Relaxed structures from a DFT study of these cases:
- N on O's site with added H near the interface of amorphous Al2O3 on amorphous InGa3Zn2O8
- N on O's site near the interface of amorphous Al2O3 on amorphous InGa3Zn2O8

They can include metastable forms and reference structures, such as a clean host or a free molecule. Learned potentials proposed many of the starting structures, and made any amorphous part.

A periodic cell (Al52Ga30HIn10NO157Zn20, charge +2), relaxed in r2SCAN:
271
Lattice="11 0 0 0 11 0 0 0 25.3497" pbc="T T T"
Ga 8.348 3.905 0.218
O 7.864 9.393 0.222
O 0.272 9.921 0.291
In 2.499 3.918 0.426
Zn 7.566 0.346 0.712
Zn 3.583 0.696 0.687
O 5.583 7.192 0.676
Ga 9.579 9.105 0.932
Ga 5.527 5.237 0.955
Ga 3.42 7.349 1.008
O 8.928 5.477 1.133
O 5.783 3.212 1.208
O 3.67 5.478 1.171
In 10.966 6.206 1.233
O 1.505 7.741 1.199
O 8.97 2.839 1.609
O 2.973 2.312 1.673
Zn 10.919 2.888 1.701
O 3.279 10.125 1.741
O 0.354 1.007 1.771
Zn 1.431 9.718 1.91
O 8.979 10.573 2.13
O 6.261 0.364 2.168
O 0.761 4.497 2.326
O 9.855 7.804 2.331
Ga 6.025 2.104 2.613
Zn 8.287 6.415 2.747
O 6.004 5.535 2.787
O 3.936 7.839 2.776
O 7.242 8.019 3.059
Ga 10.279 0.394 3.163
Zn 8.671 3.685 3.273
Ga 5.617 7.305 3.34
Ga 2.801 2.032 3.452
Ga 3.849 9.901 3.458
In 7.281 10.032 3.452
O 0.365 9.845 3.608
O 7.259 2.459 3.949
O 4.632 2.556 3.854
Zn 4.761 4.58 3.864
O 0.957 6.757 3.885
Ga 10.695 8.087 3.964
O 2.847 0.373 4.144
Ga 1.259 4.861 4.068
O 9.999 1.883 4.276
O 8.717 5.259 4.288
Zn 2.798 7.177 4.312
O 5.421 9.807 4.398
O 1.742 2.995 4.568
O 3.124 5.25 4.684
O 8.656 10.699 4.91
O 2.969 8.941 5.048
Zn 1.594 10.347 5.13
Ga 8.311 1.54 5.217
O 5.187 7.265 5.175
Ga 5.498 2.468 5.543
O 5.897 4.286 5.593
O 10.042 8.015 5.656
Zn 10.708 2.96 5.817
O 0.528 4.754 5.825
Ga 4.644 8.902 5.979
O 6.665 1.183 6.143
In 7.81 4.999 6.187
Zn 4.793 5.865 6.358
O 8.766 2.908 6.488
In 2.454 3.893 6.498
Zn 10.754 6.357 6.623
O 4.053 2.472 6.717
In 9.095 9.582 6.667
O 0.553 10.322 6.701
O 4.558 10.486 7.013
O 7.071 9.163 7.201
O 0.955 2.528 7.415
Ga 6.344 10.839 7.423
O 9.175 5.761 7.488
O 6.298 6.033 7.605
O 1.292 7.104 7.575
Zn 1.484 0.655 7.717
O 3.646 5.131 7.724
O 4.207 8.09 7.789
Ga 0.827 8.81 7.821
O 8.775 0.28 8.021
Ga 4.444 1.956 8.429
In 8.021 2.257 8.456
O 10.076 8.972 8.528
O 6.114 1.209 8.72
Zn 2.925 6.765 8.678
Ga 3.867 9.814 8.683
O 3.13 0.776 8.844
In 6.189 7.832 8.778
Ga 5.407 4.848 8.919
O 7.107 4.05 9.033
O 2.019 9.577 8.957
Ga 0.331 2.798 9.154
Zn 8.777 5.187 9.28
O 0.229 0.896 9.599
O 4.453 3.33 9.643
O 9.617 3.251 9.556
O 5.516 9.723 9.616
Ga 9.588 10.901 9.697
O 1.544 3.987 9.899
O 4.884 6.331 9.921
O 7.815 7.222 9.942
Ga 9.504 7.931 9.954
Zn 1.929 0.133 10.322
O 10.191 6.288 10.302
O 8.22 0.988 10.516
Zn 6.315 0.253 10.565
O 2.343 7.014 10.7
Ga 3.057 3.3 10.844
O 9.755 9.498 11.005
In 0.871 5.582 11.189
O 3.059 9.871 11.26
N 2.355 1.688 11.548
In 9.061 2.559 11.661
Zn 7.716 6.3 11.741
Ga 4.286 6.456 11.687
H 0.623 3.113 11.755
O 5.357 1.07 12.035
O 10.889 3.678 12.049
O 3.47 4.708 12.012
Ga 2.227 8.444 11.976
O 8.195 4.464 12.118
O 5.974 6.947 12.367
Zn 3.668 0.282 12.461
O 10.25 1.075 12.805
Ga 9.8 9.091 12.844
Ga 1.067 1.259 12.902
O 8.442 7.832 12.943
O 0.597 8.306 12.94
O 3.471 7.551 13.037
O 0.74 5.637 13.29
Ga 6.176 1.879 13.419
Ga 6.677 8.254 13.511
O 1.986 10.82 13.539
O 8.024 2.125 13.615
O 5.991 3.693 13.672
Zn 4.133 4.194 13.717
Al 7.824 4.112 13.818
O 6.554 10.048 13.775
Al 0.186 4.097 13.942
O 1.293 2.698 13.987
Al 0.753 7.078 14.26
O 9.729 10.025 14.428
Ga 9.415 0.942 14.582
O 9.53 4.046 14.585
O 7.497 5.621 14.778
Al 3.773 7.528 14.854
O 4.212 5.721 15.011
O 5.51 1.369 15.116
O 5.791 7.624 15.105
O 3.454 9.3 15.173
Al 2.079 10.419 15.229
O 2.113 6.848 15.305
O 10.355 7.276 15.279
Al 6.462 10.843 15.315
O 3.301 3.435 15.46
Al 5.886 5.805 15.626
Al 8.8 6.488 15.702
Al 1.519 2.516 15.789
O 0.867 4.31 15.757
Al 2.567 5.151 15.835
O 8.062 0.381 15.901
O 10.541 1.918 15.872
Al 9.99 8.986 15.916
O 2.326 0.959 16.03
Al 4.805 2.716 16.15
O 8.325 8.211 16.104
O 0.707 9.633 16.07
Al 9.797 3.554 16.381
O 5.837 4.143 16.478
O 5.794 9.807 16.552
Al 6.656 8.22 16.742
Al 4.139 9.343 16.819
O 9.039 5.191 16.926
O 8.128 2.882 16.954
O 4.13 7.626 17.06
O 6.744 6.378 17.184
Al 7.354 4.443 17.367
Al 8.031 1.215 17.471
O 2.633 5.288 17.59
O 4.375 1.968 17.652
O 1.618 2.594 17.739
O 2.943 10.209 17.653
Al 1.19 9.621 17.809
Al 2.755 1.045 17.909
O 10.4 3.486 18.177
Al 2.932 6.955 18.151
O 10.285 9.122 18.158
O 6.607 0.637 18.335
O 1.486 7.953 18.26
Al 1.289 4.333 18.374
O 9.437 0.825 18.477
Al 10.998 1.816 18.521
O 6.947 8.55 18.477
O 0.983 0.239 18.577
O 0.215 5.732 18.622
Al 7.336 6.844 18.938
Al 9.544 5.058 18.96
Al 10.831 7.448 18.961
O 7.594 4.787 19.091
O 9.085 6.867 19.097
Al 5.207 1.585 19.205
Al 6.462 10.085 19.372
Al 9.534 10.263 19.359
O 4.809 9.36 19.649
O 3.468 0.965 19.663
O 3.55 6.79 19.778
O 6.034 2.923 20.139
O 1.984 4.245 20.081
O 6.048 6.455 20.1
O 0.552 1.927 20.236
O 8.033 10.1 20.242
Al 1.074 0.178 20.475
Al 6.228 4.709 20.529
O 5.769 0.468 20.62
Al 4.971 7.827 20.626
O 2.195 9.764 20.594
O 9.861 4.701 20.687
O 0.259 7.503 20.696
Al 3.88 10.512 20.676
Al 3.029 5.499 20.83
O 10.528 10.342 20.78
Al 1.392 3.031 21.26
O 4.455 4.623 21.413
Al 6.641 1.814 21.488
Al 1.81 8.189 21.549
Al 0.113 5.814 21.564
O 6.324 8.6 21.614
O 1.872 6.282 21.909
O 3.673 8.197 21.889
Al 7.691 9.6 21.911
O 8.323 2.355 21.96
O 7.261 4.892 22.034
Al 8.928 4.195 22.14
O 1.089 0.439 22.27
O 2.772 2.456 22.263
O 0.516 4.011 22.401
O 3.993 10.935 22.493
Al 10.706 10.213 22.603
Al 4.209 3.401 22.676
O 9.18 9.079 22.725
O 7.179 0.131 22.847
O 9.855 6.045 22.787
O 5.695 2.459 22.851
O 0.901 8.861 23.043
Al 2.562 0.833 23.056
Al 6.659 5.785 23.446
O 5.08 6.425 23.415
Al 8.53 1.4 23.47
Al 4.283 7.951 23.499
Al 5.453 10.844 23.538
Al 9.322 7.495 23.556
O 10.023 0.504 23.883
O 9.313 3.75 23.929
O 7.648 7.138 24.038
Al 0.078 3.986 24.075
O 5.47 9.171 24.131
O 4.101 3.523 24.433
O 2.954 8.043 24.646
O 2.143 0.566 24.708
Al 5.748 2.62 24.776
O 6.682 4.598 24.82
Al 1.125 8.421 24.793
O 5.155 0.893 24.915
O 7.572 1.942 24.873
O 0.96 5.193 24.992
O 10.338 7.727 24.995
O 0.555 2.622 25.094
Al 6.655 8.223 25.069
Al 0.439 0.776 25.248

A periodic cell (Al52Ga30HIn10NO157Zn20, charge +3, net moment 1 μB), relaxed in r2SCAN:
271
Lattice="11 0 0 0 11 0 0 0 25.3497" pbc="T T T"
Ga 8.376 3.894 0.187
O 7.886 9.395 0.232
O 0.298 9.928 0.303
In 2.518 3.93 0.444
Zn 7.614 0.356 0.718
Zn 3.583 0.699 0.69
O 5.603 7.212 0.731
Ga 5.554 5.244 0.944
Ga 9.606 9.108 0.938
Ga 3.46 7.359 1.015
O 8.982 5.457 1.1
O 5.786 3.204 1.198
O 3.698 5.48 1.195
In 0.002 6.207 1.22
O 1.539 7.748 1.209
O 8.996 2.806 1.562
O 2.985 2.314 1.681
Zn 10.947 2.895 1.696
O 3.314 10.12 1.744
O 0.394 1.015 1.775
Zn 1.465 9.722 1.923
O 9.03 10.574 2.135
O 6.31 0.366 2.165
O 0.806 4.502 2.322
O 9.905 7.805 2.332
Ga 6.059 2.102 2.6
Zn 8.333 6.423 2.694
O 6.058 5.523 2.776
O 3.974 7.839 2.8
O 7.3 8.018 3.057
Ga 10.338 0.386 3.17
Zn 8.706 3.686 3.204
Ga 5.672 7.3 3.305
In 7.34 10.03 3.442
Ga 2.832 2.027 3.46
Ga 3.89 9.908 3.462
O 0.426 9.851 3.642
O 4.669 2.563 3.849
Zn 4.785 4.576 3.814
O 7.301 2.476 3.932
O 1.015 6.768 3.892
Ga 10.744 8.092 3.962
Ga 1.297 4.884 4.067
O 2.88 0.372 4.158
O 8.821 5.256 4.214
O 10.055 1.886 4.265
Zn 2.839 7.201 4.323
O 5.479 9.821 4.375
O 1.783 3.022 4.566
O 3.199 5.274 4.719
O 8.707 10.704 4.914
O 3.054 8.946 5.079
Ga 8.37 1.554 5.187
O 5.327 7.273 5.186
Zn 1.663 10.336 5.191
Ga 5.567 2.499 5.52
O 5.974 4.318 5.567
O 10.108 8.026 5.659
Zn 10.788 2.968 5.782
O 0.585 4.789 5.836
Ga 4.763 8.923 5.957
O 6.739 1.228 6.139
In 7.912 5.007 6.081
Zn 4.819 5.85 6.283
O 8.834 2.941 6.456
In 2.486 3.902 6.497
Zn 10.825 6.399 6.648
O 4.117 2.529 6.698
In 9.168 9.577 6.666
O 0.664 10.32 6.793
O 4.693 10.511 6.989
O 7.14 9.149 7.204
O 0.991 2.566 7.427
O 9.181 5.827 7.433
Ga 6.485 10.87 7.423
O 6.321 6.022 7.612
O 3.694 5.171 7.708
O 1.317 7.143 7.686
O 4.292 8.109 7.766
Zn 1.459 0.69 7.881
O 8.731 0.289 7.992
Ga 0.916 8.863 7.972
Ga 4.479 1.964 8.389
In 8.059 2.328 8.387
O 10.125 9.057 8.589
Ga 3.95 9.851 8.614
O 6.173 1.293 8.686
Zn 2.98 6.837 8.707
O 3.214 0.753 8.825
In 6.224 7.878 8.789
O 7.057 4.189 8.91
Ga 5.285 4.878 8.906
Ga 0.296 2.851 9.141
O 2.151 9.54 9.138
Zn 8.827 5.285 9.226
O 9.579 3.356 9.52
O 0.223 0.968 9.579
O 4.441 3.326 9.643
O 5.577 9.781 9.613
Ga 9.624 10.948 9.671
O 1.519 4.037 9.902
O 4.833 6.376 9.906
O 7.839 7.226 9.926
Ga 9.515 7.99 9.989
O 10.216 6.35 10.313
Zn 2.325 0.117 10.502
Zn 6.374 0.369 10.487
O 8.253 1.066 10.46
Ga 3.035 3.363 10.821
O 2.368 7.071 10.807
O 9.698 9.553 11.036
In 0.875 5.634 11.228
N 2.152 1.792 11.447
O 3.321 9.797 11.501
In 9.039 2.601 11.657
Zn 7.665 6.306 11.701
Ga 4.192 6.511 11.682
H 0.592 3.134 11.782
O 5.365 1.05 11.999
O 10.855 3.709 12.043
O 3.436 4.734 12.006
O 8.142 4.488 12.109
Ga 2.208 8.511 12.125
O 5.917 6.96 12.324
Zn 4.634 10.346 12.692
O 10.176 1.127 12.809
Ga 9.779 9.105 12.85
Ga 1.019 1.212 12.905
O 8.387 7.857 12.947
O 0.518 8.225 12.932
O 3.445 7.542 13.14
O 0.761 5.596 13.332
Ga 6.096 1.966 13.367
O 1.661 10.648 13.475
O 7.946 2.164 13.602
Ga 6.647 8.133 13.56
O 5.922 3.758 13.659
Zn 4.054 4.238 13.728
Al 7.781 4.128 13.812
O 6.225 9.97 13.752
Al 0.145 4.065 13.941
O 1.239 2.662 13.986
Al 0.697 7.04 14.287
O 9.632 10.031 14.428
Ga 9.364 0.971 14.566
O 9.483 4.053 14.58
O 7.447 5.632 14.779
Al 3.707 7.516 14.95
O 5.431 1.381 15.054
O 4.154 5.712 15.069
O 5.755 7.6 15.135
O 3.406 9.344 15.139
Al 1.964 10.403 15.156
O 10.291 7.262 15.285
Al 6.36 10.87 15.309
O 2.038 6.84 15.361
O 3.237 3.428 15.455
Al 5.839 5.776 15.652
Al 8.746 6.476 15.719
Al 1.451 2.481 15.777
O 0.794 4.28 15.78
Al 2.493 5.125 15.846
O 7.967 0.39 15.85
O 10.477 1.906 15.877
Al 9.928 8.98 15.9
O 2.26 0.922 15.985
Al 4.744 2.713 16.13
O 8.264 8.209 16.095
O 0.64 9.603 16.068
Al 9.77 3.557 16.381
O 5.805 4.116 16.485
O 5.747 9.803 16.54
Al 6.61 8.213 16.764
Al 4.079 9.384 16.804
O 9.001 5.188 16.939
O 8.101 2.87 16.959
O 4.041 7.651 16.993
O 6.699 6.363 17.204
Al 7.322 4.418 17.386
Al 7.985 1.197 17.454
O 4.333 1.929 17.616
O 2.571 5.279 17.595
O 1.572 2.561 17.721
O 2.88 10.2 17.663
Al 1.136 9.613 17.797
Al 2.705 1.027 17.891
Al 2.88 6.957 18.118
O 10.371 3.482 18.19
O 10.232 9.099 18.164
O 6.571 0.617 18.33
O 1.428 7.941 18.265
Al 1.239 4.303 18.372
O 9.399 0.809 18.453
Al 10.955 1.8 18.52
O 6.921 8.536 18.487
O 0.927 0.22 18.58
O 0.182 5.709 18.71
Al 10.781 7.43 18.919
Al 9.502 5.025 19.005
Al 7.305 6.831 18.96
O 7.575 4.766 19.105
O 9.059 6.849 19.147
Al 5.168 1.572 19.179
Al 6.433 10.06 19.404
Al 9.509 10.265 19.361
O 3.422 0.972 19.647
O 4.761 9.356 19.612
O 3.546 6.79 19.718
O 1.983 4.197 20.049
O 5.993 2.905 20.126
O 6.015 6.43 20.101
O 0.516 1.919 20.238
O 8.018 10.129 20.247
Al 1.058 0.174 20.471
Al 6.177 4.692 20.539
O 5.71 0.453 20.606
Al 4.961 7.836 20.611
O 2.196 9.775 20.599
O 9.806 4.629 20.736
Al 3.019 5.481 20.728
O 0.234 7.511 20.72
Al 3.886 10.531 20.66
O 10.533 10.291 20.772
Al 1.411 3 21.249
O 4.404 4.617 21.394
Al 6.585 1.784 21.48
Al 0.043 5.707 21.6
Al 1.854 8.274 21.592
O 6.307 8.604 21.561
O 1.774 6.344 21.717
O 8.279 2.293 21.943
O 3.664 8.15 21.894
Al 7.669 9.569 21.902
O 7.217 4.862 22.037
Al 8.822 4.076 22.128
O 1.073 0.444 22.264
O 2.78 2.431 22.256
O 0.609 4.053 22.396
O 3.98 10.907 22.489
Al 10.691 10.214 22.611
Al 4.192 3.409 22.682
O 9.174 9.07 22.715
O 7.144 0.101 22.839
O 5.678 2.466 22.843
O 9.878 6.078 22.823
Al 2.558 0.817 23.053
O 0.912 8.877 23.051
O 5.063 6.371 23.443
Al 8.49 1.331 23.457
Al 6.649 5.786 23.455
Al 4.306 7.905 23.499
Al 9.316 7.505 23.586
Al 5.43 10.806 23.551
O 10.006 0.48 23.878
O 9.327 3.732 23.876
O 7.639 7.142 24.047
Al 0.09 3.987 24.06
O 5.467 9.143 24.144
O 4.097 3.521 24.437
O 2.962 8.022 24.635
O 2.147 0.559 24.706
Al 5.741 2.605 24.772
O 6.711 4.594 24.823
Al 1.148 8.432 24.809
O 5.143 0.884 24.905
O 7.567 1.929 24.851
O 0.984 5.189 24.976
O 10.357 7.744 25.005
O 0.551 2.618 25.078
Al 6.661 8.227 25.096
Al 0.45 0.778 25.256

A periodic cell (Al52Ga30HIn10NO157Zn20, charge +4), relaxed in r2SCAN:
271
Lattice="11 0 0 0 11 0 0 0 25.3497" pbc="T T T"
Ga 8.348 3.882 0.199
O 7.87 9.393 0.223
O 0.277 9.919 0.296
In 2.504 3.913 0.417
O 5.577 7.167 0.636
Zn 7.553 0.335 0.711
Zn 3.588 0.694 0.693
Ga 9.584 9.108 0.939
Ga 5.527 5.216 0.959
Ga 3.409 7.33 1.019
O 8.919 5.465 1.132
O 5.791 3.211 1.212
O 3.67 5.464 1.192
In 10.971 6.206 1.234
O 1.508 7.741 1.212
O 9.003 2.858 1.603
O 2.975 2.311 1.675
Zn 10.95 2.889 1.703
O 0.362 1.006 1.774
O 3.282 10.137 1.764
Zn 1.433 9.722 1.917
O 8.983 10.576 2.134
O 6.257 0.361 2.176
O 0.754 4.508 2.342
O 9.855 7.797 2.336
Ga 6.029 2.102 2.619
Zn 8.285 6.419 2.742
O 6.007 5.542 2.787
O 3.95 7.839 2.776
O 7.232 8.026 3.009
Ga 10.283 0.398 3.167
Zn 8.683 3.686 3.271
Ga 5.623 7.305 3.355
Ga 2.804 2.04 3.454
Ga 3.862 9.921 3.477
In 7.292 10.032 3.451
O 0.368 9.846 3.615
O 7.272 2.469 3.94
O 4.634 2.559 3.855
Zn 4.759 4.577 3.853
O 0.962 6.763 3.9
Ga 10.694 8.091 3.969
Ga 1.257 4.877 4.082
O 2.852 0.388 4.164
O 10.004 1.89 4.278
O 8.717 5.27 4.279
Zn 2.792 7.197 4.302
O 5.436 9.806 4.412
O 1.761 3.028 4.568
O 3.153 5.281 4.731
O 8.656 10.703 4.915
O 2.99 8.948 5.049
Zn 1.599 10.343 5.132
Ga 8.308 1.544 5.213
O 5.235 7.278 5.198
Ga 5.481 2.47 5.551
O 5.882 4.288 5.591
O 10.043 8.019 5.663
Zn 10.696 2.966 5.823
O 0.521 4.763 5.84
Ga 4.659 8.914 5.996
O 6.66 1.193 6.142
In 7.796 4.987 6.167
Zn 4.758 5.87 6.332
O 8.757 2.919 6.483
In 2.445 3.893 6.514
Zn 10.747 6.367 6.634
O 4.04 2.474 6.729
In 9.084 9.582 6.671
O 0.571 10.328 6.71
O 4.553 10.499 7.029
O 7.057 9.168 7.208
O 0.944 2.537 7.415
Ga 6.345 10.851 7.424
O 9.149 5.775 7.47
O 6.268 6.038 7.581
O 1.296 7.114 7.568
Zn 1.488 0.676 7.705
O 3.652 5.142 7.727
O 4.204 8.096 7.791
Ga 0.823 8.82 7.828
O 8.775 0.286 8.017
Ga 4.441 1.949 8.436
In 8.015 2.261 8.449
O 10.071 8.974 8.522
O 6.112 1.213 8.727
Zn 2.92 6.782 8.691
Ga 3.868 9.816 8.695
In 6.185 7.839 8.791
O 3.115 0.78 8.858
Ga 5.37 4.851 8.911
O 7.092 4.083 8.974
O 2.018 9.563 8.986
Ga 0.316 2.805 9.155
Zn 8.777 5.202 9.276
O 9.601 3.262 9.545
O 0.23 0.902 9.61
O 4.448 3.328 9.645
O 5.506 9.722 9.636
Ga 9.578 10.906 9.699
O 1.542 3.982 9.897
O 4.875 6.337 9.914
O 7.819 7.197 9.925
Ga 9.502 7.933 9.953
Zn 1.914 0.116 10.318
O 10.205 6.29 10.27
O 8.21 0.997 10.508
Zn 6.309 0.255 10.578
O 2.346 7.014 10.698
Ga 3.052 3.3 10.844
O 9.745 9.5 10.998
In 0.868 5.583 11.187
O 3.05 9.882 11.266
N 2.342 1.674 11.548
In 9.05 2.559 11.662
H 0.61 3.109 11.746
Zn 7.703 6.303 11.746
Ga 4.273 6.457 11.684
O 5.337 1.078 12.036
O 10.878 3.674 12.041
O 3.462 4.704 12.008
Ga 2.217 8.444 11.976
O 8.184 4.468 12.107
O 5.962 6.957 12.354
Zn 3.674 0.265 12.494
O 10.233 1.065 12.792
Ga 9.791 9.09 12.836
Ga 1.041 1.238 12.904
O 8.429 7.835 12.93
O 0.588 8.302 12.928
O 3.463 7.554 13.034
O 0.745 5.631 13.282
Ga 6.169 1.884 13.418
Ga 6.667 8.262 13.504
O 1.98 10.814 13.534
O 8.018 2.128 13.608
O 5.988 3.699 13.66
Zn 4.133 4.196 13.715
Al 7.819 4.115 13.814
O 6.542 10.056 13.767
Al 0.184 4.094 13.932
O 1.299 2.691 13.966
Al 0.751 7.073 14.251
O 9.728 10.024 14.419
Ga 9.401 0.939 14.576
O 9.527 4.051 14.575
O 7.496 5.621 14.776
Al 3.769 7.527 14.855
O 4.208 5.72 15.006
O 5.505 1.371 15.112
O 5.789 7.625 15.098
O 3.448 9.302 15.163
Al 2.07 10.412 15.227
O 2.107 6.846 15.302
O 10.352 7.274 15.266
Al 6.457 10.847 15.311
O 3.296 3.43 15.456
Al 5.883 5.804 15.621
O 0.864 4.299 15.744
Al 8.801 6.486 15.695
O 10.544 1.919 15.848
Al 1.527 2.51 15.782
Al 2.564 5.148 15.827
O 8.059 0.382 15.896
Al 9.987 8.982 15.898
O 2.325 0.949 16.027
Al 4.803 2.716 16.148
O 8.327 8.209 16.102
O 0.702 9.627 16.073
Al 9.803 3.555 16.37
O 5.837 4.142 16.472
O 5.795 9.809 16.551
Al 6.656 8.221 16.733
Al 4.137 9.346 16.803
O 8.137 2.883 16.949
O 9.046 5.195 16.928
O 4.128 7.628 17.047
O 6.742 6.378 17.182
Al 7.355 4.441 17.358
Al 8.036 1.217 17.466
O 4.374 1.967 17.649
O 2.623 5.287 17.584
O 1.618 2.585 17.735
O 2.949 10.202 17.661
Al 1.188 9.617 17.811
Al 2.757 1.041 17.907
Al 2.935 6.954 18.138
O 10.407 3.485 18.174
O 10.29 9.114 18.174
O 6.612 0.644 18.335
O 1.489 7.948 18.271
Al 1.294 4.32 18.372
O 9.439 0.82 18.478
Al 0.001 1.811 18.526
O 6.946 8.55 18.472
O 0.986 0.232 18.584
O 0.222 5.724 18.656
Al 7.334 6.842 18.927
Al 9.54 5.046 18.955
Al 10.83 7.45 18.953
O 7.592 4.785 19.086
O 9.089 6.861 19.102
Al 5.206 1.592 19.199
Al 6.469 10.093 19.354
Al 9.535 10.259 19.363
O 3.469 0.969 19.665
O 4.826 9.355 19.675
O 3.57 6.782 19.764
O 6.027 2.926 20.145
O 1.999 4.231 20.076
O 6.062 6.46 20.11
O 0.552 1.923 20.242
O 8.029 10.084 20.247
Al 1.079 0.173 20.476
Al 6.24 4.708 20.524
O 5.767 0.468 20.618
Al 4.968 7.815 20.627
O 2.213 9.762 20.608
O 9.847 4.694 20.691
O 0.251 7.496 20.701
Al 3.897 10.531 20.679
Al 3.039 5.489 20.807
O 10.534 10.329 20.785
Al 1.406 3.021 21.261
O 4.46 4.636 21.431
Al 6.638 1.812 21.486
Al 0.104 5.789 21.567
Al 1.815 8.203 21.558
O 6.322 8.587 21.644
O 1.866 6.296 21.861
O 3.677 8.163 21.902
Al 7.697 9.6 21.921
O 8.321 2.344 21.96
O 7.262 4.884 22.034
Al 8.914 4.164 22.136
O 1.095 0.432 22.273
O 2.78 2.448 22.269
O 0.537 4.024 22.393
O 3.999 10.924 22.501
Al 10.71 10.213 22.61
Al 4.215 3.396 22.679
O 9.186 9.078 22.732
O 9.866 6.046 22.793
O 7.183 0.126 22.854
O 5.696 2.447 22.857
O 0.904 8.855 23.049
Al 2.567 0.825 23.061
Al 6.676 5.778 23.45
O 5.091 6.43 23.433
Al 8.533 1.389 23.472
Al 4.286 7.96 23.519
Al 5.46 10.85 23.543
Al 9.334 7.496 23.561
O 10.03 0.502 23.887
O 9.323 3.743 23.918
O 7.659 7.132 24.042
Al 0.087 3.987 24.069
O 5.483 9.171 24.132
O 4.111 3.528 24.436
O 2.151 0.558 24.715
O 2.955 8.039 24.659
Al 5.752 2.619 24.778
O 6.686 4.587 24.816
Al 1.126 8.421 24.802
O 5.165 0.89 24.928
O 7.583 1.944 24.88
O 0.965 5.195 24.993
O 10.342 7.723 25.006
O 0.57 2.623 25.089
Al 6.67 8.22 25.069
Al 0.444 0.775 25.25
